First-principles data

Q: What does HSE06 hybrid DFT give for CdZn$_2$S$_3$ [No. 36] (remark: without LO-TO splitting)?
A: The highest Γ-point phonon frequency is 324 cm-1.

Q: What does MACE-MPA-0 (machine-learned potential) give for YSc2In2N5 [C2/c]?
A: The average volume per atom is 12.8 A^3/atom.